| crystal | system | functional | remark | result |
|---|---|---|---|---|
| dimerized silicon (100)-(2×1) with one Si–H bond per dimer atom | reaction Si-H* + AlMe2Cl → Si-AlMeCl* + CH4 (ligand exchange on a hydrogen-ended surface), lateral cell size 1.18 nm² | transition-state theory on r2SCAN+rVV10 | not checked against measurements | base-10 logarithm of the forward reaction rate constant (s⁻¹) from the adsorbed complex at 300 °C 2.4; base-10 logarithm of the forward reaction rate constant (s⁻¹) from the adsorbed complex at 400 °C 3.8 |
| H-passivated Si(110) | reaction H* + H* → H2(g) (recombinative desorption) at two top atoms that surface each other across a trough (Si-H and Ge-H), lateral cell area of 1.25 nm² | transition-state theory on HSE06-D3(BJ)//r2SCAN+rVV10 | r2SCAN+rVV10 missed its lab check on barriers | log10 k (k in s⁻¹) at 400 °C -1.1; log10 k (k in s⁻¹) at 600 °C 2.6; log10 k (k in s⁻¹) at 800 °C 4.9; log10 k (k in s⁻¹) at 1000 °C 6.4 |
| a-SiO2 with 4.1 OH/nm² | etch step (*O)SiF3 + HF(g) + HF(g) → *OH + HF(g) + SiF4(g) (HF breaking the last Si-O back bond, with a second HF as the proton's relay; once the site has reacted with 2 HF), one Si at the site coordinated before the step to F at 1.56, 1.57 and 1.57 Å and O at 1.60 Å, 1.45 nm² simulation cell | transition-state theory on rev-vdW-DF2//r2SCAN+rVV10 | r2SCAN+rVV10 missed its lab check on barriers; a higher saddle may lie on the way; one patch of a glass that a learned potential made; one site of one small amorphous model; the products lie above the transition state; the surface is metastable, as it has a lower form | log10 of the surface reaction rate constant in s⁻¹ at 25 °C, from the adsorbed state -2.4; log10 of the surface reaction rate constant in s⁻¹ at 250 °C, from the adsorbed state 3.3; log10 of the surface reaction rate constant in s⁻¹ at 600 °C, from the adsorbed state 6.3 |